DFT results

rev-vdW-DF2 predicts that a bilayer of MoSSe (S-Mo-Se from the bottom) on MoSe2 in AbA AbA stacking (sites lettered from the bottom, anions in capitals, strained to a common lattice) (remark: not checked against measurements) has an electrostatic potential step Δφ across the slab (vacuum above minus below) of 665.2 mV.
DFT-HSE06 predicts that a Ge dangling bond (backed by two Si and one Ge) with added H near the interface of SiO2 on relaxed Si0.5Ge0.5(001) (1.4 Å into the Si0.5Ge0.5 from interface 1) (remark: one site in one model; a lower structure may be missing; this method missed its lab check) has a passivation reaction energy relative to H₂ molecules, with the Fermi level at Si₀.₅Ge₀.₅ midgap (negative if exothermic) of -0.78 eV.
r²SCAN with HSE06 band edges predicts that an interstitial P atom in polar orthorhombic HfO₂ (Pca2₁) (in the growth that favours it most, with chemical potentials relative to the elements of 0 eV for P) (remark: a lower state may be missing; an unsure finite-size correction; not checked against measurements) has a formation energy E_f of the defect with charge +5 for a Fermi level at the top of the valence band of -8.81 eV.
RPBE//rev-vdW-DF2 predicts that hydrogen loss from adsorbed CH₃NH (CH₃NH* → CH₃N* + H*) on the Ni/Si-terminated NiSi(010) slab with bulk axes b < a < c (remark: not checked against measurements) has a Δ_rE for separately adsorbed species of -0.23 eV.
rev-vdW-DF2 predicts that the reaction AlBrCl3* → AlBrCl2* + Cl* on Al-terminated Al3Ta(110) (remark: this method puts whole depositions too far uphill) has a Δ_rE for separately adsorbed species of -0.18 eV.
RPBE//rev-vdW-DF2 gives the decomposition SiCl₃* → SiCl₂* + Cl* over Ni-terminated δ-Ni₂Si(100), indexed with b < a < c (remark: not checked against measurements) a Δ_rE for separately adsorbed species of -0.03 eV.
ωB97M(2) with measured sublimation enthalpies gives the reaction Ru(PhEt)(chd)(g) + 5/2 CH3OH(g) → Ru(s) + 7 C2H4(g) + 5/2 CO(g) (PhEt: ethylbenzene, chd: 1,3-cyclohexadiene) (remark: the same calculation in ωB97M-V missed its lab check) a heat of reaction at 298 K (ΔH) of 4.79 eV.
ωB97M-V/SMD//B3LYP-D4 with 12 explicit outer waters gives the aqueous complexation reaction [Ru(H₂O)₆]³⁺ + HS⁻ = [Ru(HS)(H₂O)₅]²⁺ + H₂O (ligand, in any protonation state: sulfide) (remark: this method missed its lab check; the method's mean absolute error on like measurements is 1.8 log units) a common logarithm of the equilibrium binding constant at 25 °C of 11.4 and a standard reaction Gibbs energy at 25 °C of -64.9 kJ mol⁻¹.
one-shot HSE06 on r²SCAN+rVV10 orbitals and geometries predicts that a free-standing (-111) film of 6 cation layers cut from monoclinic (P21/c) HfO2 (bare, doped with 2 Nd for Hf and 1 O vacancy per 44 Å² cell, dopants in the second cation layer) (remark: the same calculation in r2SCAN+rVV10 missed its lab check) has a segregation energy from the film's middle (negative if favorable) of -0.355 eV per Nd.
transition-state theory with Eckart tunneling on r²SCAN-D4//ωB97X-D3(BJ) predicts that the gas-phase silylation TiI4 + Si2Cl6 → Ti(SiCl3)I3 + SiCl3I (remark: not checked against measurements) has a log₁₀ of the rate coefficient in cm³ molecule⁻¹ s⁻¹ at 100 °C in the high-pressure limit of -49.7, a log₁₀ of the rate coefficient in cm³ molecule⁻¹ s⁻¹ at 200 °C in the high-pressure limit of -42.5, a log₁₀ of the rate coefficient in cm³ molecule⁻¹ s⁻¹ at 300 °C in the high-pressure limit of -37.8 and a log₁₀ of the rate coefficient in cm³ molecule⁻¹ s⁻¹ at 400 °C in the high-pressure limit of -34.5.
RPBE predicts that Mo_3/c-TaN(100) (clean surface, distorted cubic substrate) (lowest form found, unreacted with the surface) (remark: the same calculation in r2SCAN+rVV10 missed its lab check; rests on an intact structure that is metastable against reacting with the surface; a soft, vacancy-free slab, unlike the real crystal) has an energy per atom to break the cluster up completely into isolated adatoms on the surface of 1.01 eV, a binding energy of one atom to the rest of the adsorbed cluster, relative to an isolated adatom (positive if bound) of 1.54 eV, an E_f/atom, referenced to the bulk metal of 2.04 eV and an energy released per atom on forming the adsorbed cluster from free gas-phase atoms (positive if exothermic) of 3.61 eV.
ωB97M-V//PBE0-D3(BJ) gives the gas-phase reaction BEt2 → BEt + Et (remark: not checked against measurements) a bond dissociation energy at 298 K (as an enthalpy) of 296.4 kJ mol⁻¹, a Gibbs free energy change of the reaction at 298 K and 1 bar of 244 kJ mol⁻¹, a Gibbs free energy change of the reaction at 500 K and 1 bar of 207 kJ mol⁻¹ and a Gibbs free energy change of the reaction at 700 K and 1 bar of 171 kJ mol⁻¹.
r²SCAN with spin–orbit coupling gives BaRh2P2 (I4/mmm) (r2SCAN structure) a (ρ₀λ)_a, constant mean free path of 12.2 ×10⁻¹⁶ Ω m², a ρλ along the c axis at constant λ of 19.0 ×10⁻¹⁶ Ω m² and a constant-mean-free-path ρλ (harmonic mean over the three principal axes) of 13.8 ×10⁻¹⁶ Ω m².
transition-state theory on HSE06-D3(BJ)//r²SCAN+rVV10 gives acetic acid adsorbed on (0001) surface of wurtzite CoO bearing 5.7 bridging OH groups per square nanometre, representing cobalt native oxide (1.40 nm² cell, gas at 10 Pa) (remark: not checked against measurements) a log10 of the fractional coverage of physisorbed or chemisorbed intact molecules in equilibrium with the gas at 250 °C, not counting reactions of -5.9.
r²SCAN+rVV10 on rescaled rev-vdW-DF2 geometries predicts that the Sb_Rh defect 0.2 Å beneath the Al/Rh-terminated (110) surface of RhAl (Sb relaxes off the site) (remark: the same calculation in rev-vdW-DF2 missed its lab check on pure metals) has a ΔE for host + SbH₃(g) → host with Sb in place of one Rh + 3/2 H₂(g) + Rh(s) of -0.20 eV and an energy of segregation from the corresponding site 4.3 Å deep to this site (negative if favorable) of -4.24 eV.
B2GP-PLYP-D3(BJ)//ωB97X-D3(BJ) predicts that the gas-phase dissociative electron attachment e⁻ + InMe2(CF3) → InMe(CF3) + CH3⁻ (remark: not checked against measurements) has a thermochemical onset at 0 K of 2.69 eV.
DFT-r2SCAN predicts that the 14 Zn atoms in amorphous In-Ga-Zn-O (In:Ga:Zn = 2:2:1) (defect-free, quenched sample 6) (remark: not checked against measurements; a learned potential made the glass) has an initial-state Zn 1s core-level shift (CLS) from the mean binding energy of all Zn sites, averaged over the 8 with 4 O nearest neighbours of 0.04 eV and an initial-state Zn 1s core-level shift (CLS) from the mean binding energy of all Zn sites, averaged over the 5 with 5 O nearest neighbours of -0.06 eV.
r²SCAN+rVV10 gives the reaction Si-H + HF → Si-F + H2 of one molecule with one Si-H bond in hydrogenated amorphous silicon carbonitride (SiCN:H) with 39% H (modelled as Si36N22C28H54) (at one 1.49 Å bond picked as typical, with the attacked Si bonded to 1 H and 3 C, and the leaving H to 1 Si, before the molecule comes) (remark: the glass is a bond-switching model) a q_Bader(attacked Si) of 2.74 e and a net Bader charge on the departing H of -0.67 e.
rev-vdW-DF2 predicts that an adsorbed oxygen atom on a rhodium (211) surface already carrying 1.7 cyclopentadienyl ligands per square nanometer (1.78 nm² cell) (remark: this method missed its lab check on clean surfaces; the search may have missed a lower arrangement of the layer; the clean surface's cell may differ in width) has an adsorption energy relative to that on the clean surface (positive = destabilized) of -0.08 eV.
optB88-vdW//rev-vdW-DF2 predicts that the CuAl (1 0 0) surface (C2/m) (outer planes as cut: Cu/Al/Al/Cu at depths of 0.0/0.1/0.5/1.3 Å, axes: 12.1 × 4.1 × 6.9 Å) (remark: not checked against measurements) has a specific surface energy of 1.39 J/m^2.
transition-state theory on r²SCAN+rVV10 gives H2O adsorbed on a full inhibitor layer of butylphosphonic acid (bound by BuPO3H2 + OH* → PC4H10O3* + H2O; 3.4 per nm²) on amorphous TiO₂ surface with an OH density of 4.1 nm⁻² (1.46 nm² cell, gas at 10 Pa) (remark: this method missed its lab check on layers' densities and losses; one patch of a glass that a learned potential made) a log10 of the fractional coverage of physisorbed or chemisorbed intact molecules in equilibrium with the gas at 250 °C, not counting reactions of -5.5.
DFT-PBEsol gives HfO₂:Ca (Pca2₁, 3.12% cation-site substitution, 1.56% of O sites vacant for charge balance) ((111) film at -1% biaxial strain, one quasi-random Hf31CaO63 cell, uniform polarization reversal through the tetragonal structure) (remark: not checked against measurements) a ferroelectric switching barrier of 64.7 meV per formula unit, a total energy change on polarization reversal with the dopant configuration frozen of 18.5 meV per formula unit and a ½ΔP on switching, c-axis component of 51.6 μC/cm2.
DFT (LDA) gives a stack of MoSe2, WSe2 and WSe2 (bottom to top) in AbA CaC BcB stacking (sites lettered from the bottom, anions in capitals, strained to a common lattice) (remark: not checked against measurements) a computed electronic band gap of 1.05 eV.
optB88-vdW//rev-vdW-DF2 predicts that SiHF(ads) → SiF(ads) + H(ads) on Si-terminated RhSi(011) (MnP type, axes b < a < c) (remark: the same calculation in rev-vdW-DF2 missed its lab check) has a forward activation barrier from the adsorbed reactant of 0.45 eV.
LAK ΔSCF on r²SCAN geometries predicts that a Ga atom (neighbours O at 1.89, 1.96, 1.98 and 2.08 Å; H at 1.63 Å; nearest metal Ga at 2.96 Å; 1.63 Å from the defect) at an O vacancy holding one H (charge -1; as H on metal; the missing O was bonded to 1 Ga and 3 Zn; nearest metals Zn at 1.5 Å, Zn at 1.6 Å, Zn at 1.8 Å, Zn at 2.0 Å and Zn at 3.3 Å) in amorphous ternary oxide containing gallium and zinc in a mole ratio of 1 to 2 (remark: not checked against measurements; a learned potential made the glass; metals trap two of the electrons, and in HSE06 such forms are almost never as stable as charge +1; without the cell's charged background, about 0.2 eV higher per unit of positive charge) has a Ga 2p chemical shift in binding energy, referenced to the average of all Ga sites in the defect-free film of 0.05 eV.
harmonic transition-state theory on r²SCAN+rVV10//rev-vdW-DF2 predicts that the reaction SiHOH* → SiOH* + H* on Ru/Si-terminated CsCl-type RuSi(110) (remark: the same calculation in rev-vdW-DF2 missed its lab check on barriers) has a log10 of the forward rate constant in s⁻¹ at 200 °C of 6.3, a log10 of the forward rate constant in s⁻¹ at 300 °C of 7.5, a log10 of the forward rate constant in s⁻¹ at 400 °C of 8.3 and a log10 k_b (s⁻¹ per site, unit coverages) at 300 °C of 6.8.
r²SCAN+rVV10 predicts that monoclinic (P21/c) HfO2 with Si on 6.25% of the cation sites (stress-free, one quasi-random Hf30Si2O64 cell) has an average effective coordination number of Si of 4.4, a mean Si bond length of 1.724 angstrom, an average effective coordination number of Hf of 6.5, a mean Hf bond length of 2.115 angstrom, an average effective coordination number of O of 3.1 and a mean O bond length of 2.072 angstrom.
r²SCAN molecular dynamics predicts that one impact of a neutral 5 eV Ar atom on (0001) facet of a graphite crystal (incident at 60° from the normal, on a line that passes 1.38 Å from C at the top and 1.31 Å from C at the top, slab at 0 K, at the moment of the greatest force on the projectile) (remark: the total energy wasn't well conserved; one trajectory, not a mean) has an E_k(projectile) of 3.79 eV.
ωB97M-V//PBE0-D3(BJ) gives gaseous IrCp(CO)2 a spin multiplicity of the ground state of 1.
LAK + Boltzmann transport with a constant mean free path gives Pd₂Zn (Pnma) (r2SCAN structure, axes b < a < c) (remark: the same calculation in r2SCAN missed its lab check) an apparent carrier density 1/(e·abs(⟨R_H⟩)) at 295 K of 2.87 ×10²² cm⁻³ and a μ_Hall/ℓ (T = 295 K, MFP ℓ in nm) of 1.26 cm²/(V s).
scalar-relativistic MP2 gives a free pair of neutral lithium and germanium atoms (lowest electronic state found, classical scattering by the repulsive part of the potential, by centre-of-mass energy) (remark: not checked against measurements) a diffusion cross section at 100 eV of 1.67 Å², a diffusion cross section at 300 eV of 0.852 Å², a diffusion cross section at 1000 eV of 0.335 Å² and a diffusion cross section at 3000 eV of 0.127 Å².
LAK + Landauer transport predicts that NiAl (CsCl-type) Σ7(321)[1̄11] STGB with Al substituted for Ni (1.09 solute atoms per nm²) (remark: the same calculation in r2SCAN missed its lab check on pure metals' clean boundaries; may not be converged) has a ΔRA relative to the clean boundary of 0.044 fΩ m², an area-specific resistance of 0.834 fΩ m², an average electron reflection coefficient of 46.5 % and a Landauer conductance per unit cross-sectional area of 0.5576 ×10¹⁵ S/m².